Simulation summary

Crystal & Symmetry & System & Theory & Remark & Result \\
\hline
monoclinic tellurium trioxide & C2/m, No. 12 & nanosheet, 1 layer & evGW0@r2SCAN & - & calculated minimum direct band gap 7.291 eV \\
tetragonal CuHfSc2 & P4/mmm, No. 123 & (110)-oriented surface, 4.4 Å film & hybrid DFT (HSE06) & doubtful: it includes the strain energy of another functional's geometry & surface energy γ 1.23 J/m2 \\
Cu2Ag3Al4 & Fmm2 & - & DFT (PBEsol) & - & mean atomic volume 14.9 Å^3/atom \\
trigonal Rh5Ru7 & P3m1, No. 156 & Fe_{Rh} defect (site 4 of 5), 6.67% Fe & DFT (PBEsol) & - & density of electronic states g(E) within roughly 0.4 eV on either side of the Fermi level 1.003 states/eV per atom; spin polarisation in the vicinity of the Fermi level 2.22 %; total spin magnetic moment of the cell 1.615 μB; maximum local spin moment 2.335 μB \\
hexagonal NbTiGe & P-62m, No. 189 & V_{Nb}^{×} defect, 27-atom cell, from the pure elements & DFT (r2SCAN) & - & defect formation enthalpy ΔH_f 2.59 eV \\
orthorhombic CuMgO2 & Cmme, No. 67 & Li_{Cu} defect, 1 in 8 & hybrid DFT (HSE06) & doubtful: the cells may differ in a second way, such as a distortion that only some of them made, so their differences needn't come from the stated change & density of electronic states g(E) within roughly 0.4 eV on either side of the Fermi level 0.078 states/eV per atom \\
monoclinic Co2Rh3Ir3Zr8 & Cm, No. 8 & - & r2SCAN+rVV10 & - & mean atomic volume 17.6 Å^3/atom \\
tetragonal Zn4Cr & I4/m, No. 87 & (110)-oriented surface, 4.2 Å film & hybrid DFT (HSE06) & - & calculated band gap E_g 0.00 eV \\
tetragonal AgRh2Zr2 & P4/mbm, No. 127 & (100)-oriented surface, 3.7 Å film & hybrid DFT (HSE06) & doubtful & density of electronic states g(E) within roughly 0.2 eV on either side of the Fermi level 0.544 states/eV per atom \\
cubic PdBaP & P213, No. 198 & B_{P} defect, 1 in 16 & DFT (r2SCAN) & - & substitution energy 2.47 eV \\
monoclinic ordered Ge0.5625Si0.4375 & Cm, No. 8 & Al_{Ge} defect (site 8 of 9), 1 in 18 & hybrid DFT (HSE06) & doubtful: it includes the strain energy of another functional's geometry & substitution energy 0.77 eV \\
rhombohedral Cu3AgCo3 & R3m, No. 160 & (11-20)-oriented surface, 3.8 Å film & PET-OMat-S (machine-learned potential) & - & surface energy γ 1.69 J/m2 \\